Computed values

Calculations on a wurtzite Ga0.67Sc0.33N(0001) film sandwiched between Ni-terminated NiAl(001) electrodes under short-circuit conditions (8 cation planes thick, ordered alloy with zigzag chains of the rarer cation, CsCl-type NiAl strained to fit the film, abrupt single-domain model, planes numbered from the interface P points away from) with r2SCAN+rVV10 (remark: not checked against measurements) yield an out-of-plane polar cation-anion offset in cation plane 1 of 0.56 Å, an out-of-plane polar cation-anion offset in cation plane 2 of 0.57 Å, an out-of-plane polar cation-anion offset in cation plane 3 of 0.57 Å, an out-of-plane polar cation-anion offset in cation plane 4 of 0.57 Å, an out-of-plane polar cation-anion offset in cation plane 5 of 0.57 Å and an out-of-plane polar cation-anion offset in cation plane 6 of 0.57 Å.
Calculations on Ga on Sn's site next to Ga on Sn's site in rutile SnO2 in P42/mnm (charge -1, spin 1/2, about Cs symmetry, nucleus: Sn with 6 O at 2.06 to 2.09 Å, 4.76 Å from the atom with the most spin, mean of 2 alike) with r2SCAN on HSE06 geometries yield a net spin on the atom (in its Voronoi cell) of 0.000 electrons.
With r2SCAN ΔSCF on r2SCAN+rVV10 geometries, we obtain for a C atom (in C4H10AlO; bonded to 3 H and C; one of 2 alike) of reacted AlMe2(OiPr) (split into C4H10AlO (on Hf and O) and CH3 (on Hf)) on bare monoclinic HfO2(001) (coverage 0.95 per nm²) (remark: not checked against measurements; the surface is metastable, as it has a lower form; other products may be lower) a core-level C 1s binding-energy shift (relative to C bonded to 3 H and C in gaseous AlMe2(OiPr)) of -0.01 eV, an initial-state part of the C 1s shift (relative to C bonded to 3 H and C in gaseous AlMe2(OiPr)) of 1.00 eV and a final-state (screening) part of the C 1s shift (relative to C bonded to 3 H and C in gaseous AlMe2(OiPr)) of -1.01 eV.
With rev-vdW-DF2, we obtain for the band of the Hf-Cl stretch of Cl bonded to Hf (mixed with the skeletal bend at Ge bonded to four O; the lower in wavenumber of 2 such; one mode per cell) at the reacting site after the step Ge-O-H* + HfCl4 → Ge-O-HfCl3* + HCl (earlier: GeCl4 binds at O-H and loses Cl as HCl, then H2O replaces the grafted group's Cl with OH, releasing HCl (three times)) on hydroxylated α-cristobalite SiO2(101) (single silanols, 4.9 OH/nm²) (in-plane cell area of 1.6 nm²) (remark: the product may have lower forms) a mean length of the stretching bonds of 2.432 Å.
With LAK on r2SCAN geometries, we obtain for a Ga atom (bonded to 5 O; 3.60 Å from the defect) at an O vacancy (charge 0; the missing O was bonded to 3 Ga; nearest metals Ga at 1.5 Å, Ga at 1.9 Å, Ga at 2.2 Å, Ga at 3.1 Å and Zn at 3.4 Å) in amorphous Ga-Zn-O with Ga:Zn = 2:1 (remark: such values missed their lab check; a learned potential made the glass; includes a lasting rearrangement of the glass; the sign means little, as η is near 1) a quadrupole coupling C_Q of ⁷¹Ga of 13.2 MHz.
Calculations on H3PO4 attack on a GeH(SiH3)2-OH cluster representing SiGe with Ge–O bond rupture in aqueous medium (with 3 extra explicit water molecules and 1 M etchant, via an associative route) with ωB97M-V/SMD//B3LYP-D4 (remark: this method missed its lab check) yield a gas-phase electronic part of the Gibbs energy barrier at 25 °C of -65.3 kJ/mol, a continuum solvation part of the Gibbs energy barrier at 25 °C of 50.0 kJ/mol, a zero-point part of the Gibbs energy barrier at 25 °C of 1.4 kJ/mol, a thermal enthalpy part of the Gibbs energy barrier at 25 °C of -0.2 kJ/mol and an entropic (-TΔS) part of the Gibbs energy barrier at 25 °C of 55.0 kJ/mol.
With optB88-vdW on rev-vdW-DF2 geometries, we obtain for an ordered monolayer of the thiol C18H38S (R-SH → RS* + H*, R = octadecyl, H* on a surface anion) on pristine (0001) surface of hexagonal La2O3 (molecular coverage 4.99 nm⁻², 2 per periodic cell) (remark: not checked against measurements; includes a rearrangement of the surface) a reaction energy per molecule (from the uncoated surface and the gas, negative if favourable) of -2.58 eV.
Calculations on gaseous Ir(CO)(N2) (name: carbonyl(dinitrogen)iridium) with G0W0@ωB97X-D3(BJ)//ωB97X-D3(BJ) (remark: not checked against measurements) yield a binding energy of occupied level 1 (counted from the highest, with levels of like energy grouped) of 8.0 eV, a binding energy of occupied level 2 (counted from the highest, with levels of like energy grouped) of 8.5 eV, a binding energy of occupied level 3 (counted from the highest, with levels of like energy grouped) of 8.8 eV, a binding energy of occupied level 4 (counted from the highest, with levels of like energy grouped) of 8.9 eV, a binding energy of occupied level 5 (counted from the highest, with levels of like energy grouped) of 9.2 eV and a binding energy of occupied level 6 (counted from the highest, with levels of like energy grouped) of 9.6 eV.
Calculations on O interstitial in amorphous In-Zn-O (In:Zn = 1:1) (site hosting a peroxo group at defect charge 0, one O having Zn neighbors at 1.96 and 2.09 Å, its partner Zn at 2.06 Å and In at 2.13 Å) with HSE06 (relaxed in HSE06) (remark: a learned potential made the glass; not checked against measurements, and a related check on crystals missed; the RPA puts such levels lower in energy; one site in one model) yield a transition level below conduction band (0/-2) of 0.51 eV.
Calculations on the C–H complex (C_Ge–H_i) in diamond-cubic Ge in Fd-3m (at the measured lattice, charge 0, spin 1/2, about C3v symmetry, nucleus: Ge with 4 Ge at 2.43 to 2.45 Å, 3.78 Å from the atom with the most spin, mean of 3 alike) with PBEsol on HSE06 geometries yield a net spin on the atom (in its Voronoi cell) of 0.033 electrons.
With r2SCAN on HSE06 geometries, we obtain for Si incorporated on the P sublattice in 3C-GaP (charge 0, spin 1/2, about Cs symmetry, nucleus: Ga with 3 P at 2.34 to 2.36 Å and 1 Si at 2.45 Å, 2.45 Å from the atom with the most spin) (remark: probably depends on the cell's size; sensitive to the k-mesh; the isotropic part lacks core polarization; in a test radical the isotropic part was over 25% off the all-electron value) an isotropic ⁶⁹Ga hyperfine coupling a of 24.2 MHz and an axial ⁶⁹Ga hyperfine coupling b (A∥ = a + 2b) of 29.5 MHz.
Calculations on brittle cleavage parallel to the (11-20) crystallographic plane of TaN in P-62m (ε polymorph, d = 1.58 Å between the separated planes, N outermost on one side, Ta on the other) with PBEsol on rescaled r2SCAN geometries (remark: not checked against measurements; may be of another magnetic state) yield a rigid work of separation (both faces together, unrelaxed) of 6.60 J/m² and a peak traction (in rigid separation, estimated at r2SCAN's peak opening) of 56.8 GPa.